According to DFT-PBEsol, monoclinic Al3 Ga1 O6 (Cm) has a formation enthalpy of -2.81 eV per atom.